crystal	space group	system	functional	remark	result
wurtzite ZnO	-	F-for-O substitution paired with a N-for-O substitution, charge +1, spin 1/2, about Cs symmetry, nucleus: Zn with 3 O at 1.95 to 1.97 Å and 1 N at 2.03 Å, 2.03 Å from the atom with the most spin, mean of 2 alike	hybrid DFT (HSE06)	-	⁶⁷Zn quadrupolar coupling constant C_Q 14.1 MHz; asymmetry of the EFG tensor 0.71; site spin magnetisation (Voronoi-cell integration) 0.053 electrons; s contribution to the site's PAW-sphere spin magnetisation 0.001 electrons; local p-channel spin population (PAW-sphere projection) 0.023 electrons; integrated d spin density inside the atomic PAW sphere 0.032 electrons
InGaZnO4	P2/m	vacancy of Zn, Ga and Zn ordered in rows, charge +1, spin 1/2, about C1 symmetry, nucleus: Zn with 5 O at 1.95 to 2.21 Å, 2.87 Å from the atom with the most spin	hybrid DFT (HSE06)	the state is in doubt	⁶⁷Zn quadrupolar coupling constant C_Q 30.3 MHz; asymmetry of the EFG tensor 0.25; site spin magnetisation (Voronoi-cell integration) 0.011 electrons; local p-channel spin population (PAW-sphere projection) 0.003 electrons; integrated d spin density inside the atomic PAW sphere 0.007 electrons